Calculated properties

PBE+U gives Cs<sub>3</sub>CoGe<sub>2</sub>O<sub>7</sub> in C2/c, #15 a largest local spin magnetic moment μ<sub>spin</sub> of 3.020 Bohr magnetons.
DFT-PBE gives Y<sub>3</sub>NiAlS<sub>7</sub> in P6<sub>3</sub>, #173 (-1% biaxial strain in the (0001) plane) (remark: not the ground state; doubtful) a largest local spin magnetic moment μ<sub>spin</sub> of 0.142 Bohr magnetons.
PBEsol+U gives LiCrAsBr in P3m1 a largest local spin magnetic moment μ<sub>spin</sub> of 3.686 Bohr magnetons.
LDA+U predicts that Na2FeO4 in Cmcm (spins ferromagnetic) has a largest local spin magnetic moment μ<sub>spin</sub> of 1.354 Bohr magnetons.
PBE+U gives V<sub>3</sub>BiO<sub>4</sub>F<sub>6</sub> in I4/mmm, #139 a largest local spin magnetic moment μ<sub>spin</sub> of 1.900 Bohr magnetons.
PBE+U predicts that CaV<sub>4</sub>Ag<sub>3</sub>O<sub>12</sub> in Im-3, #204 has a largest local spin magnetic moment μ<sub>spin</sub> of 0.750 Bohr magnetons.
DFT (r2SCAN) gives Bi2FeAlO6 in P4/mmm (remark: doubtful) a largest local spin magnetic moment μ<sub>spin</sub> of 3.960 Bohr magnetons.
PBE+U gives SrNi2Ga2O7 in C2/c a largest local spin magnetic moment μ<sub>spin</sub> of 2.060 Bohr magnetons.
DFT (r2SCAN) gives Li<sub>3</sub>Fe<sub>3</sub>PdO<sub>8</sub> in R-3m, #166 a largest local spin magnetic moment μ<sub>spin</sub> of 4.114 Bohr magnetons.
DFT (r2SCAN) gives HfNbTi<sub>2</sub>O<sub>8</sub> in Pmmm, #47 a largest local spin magnetic moment μ<sub>spin</sub> of 0.331 Bohr magnetons.
DFT-PBE predicts that ZrTi<sub>2</sub>VO<sub>8</sub> in Cm, #8 has a largest local spin magnetic moment μ<sub>spin</sub> of 1.037 Bohr magnetons.
DFT (r2SCAN) gives La<sub>3</sub>V<sub>5</sub>SiO<sub>14</sub> in P1, #1 a largest local spin magnetic moment μ<sub>spin</sub> of 1.890 Bohr magnetons.